DFT results

The reaction O-H* + O-Ti(C5Me5)(OMe)2* → (O)2Ti(C5Me5)(OMe)* + MeOH (later ligand exchange; following O-H* + Ti(C5Me5)(OMe)3 → O-Ti(C5Me5)(OMe)2* + MeOH; the grafted Ti is bonded to one O of the surface) on SiO₂ (amorphous, OH coverage 4.1 nm⁻²) (in-plane supercell area of 1.45 nm²) was studied in HSE06-D3(BJ)//r²SCAN+rVV10 (remark: r2SCAN+rVV10 missed its lab check on barriers; may be largely strain; one patch of a glass that a learned potential made), where its activation energy Ea equals 1.20 eV and its ΔE‡_rev (adsorbed products → TS) equals 0.17 eV.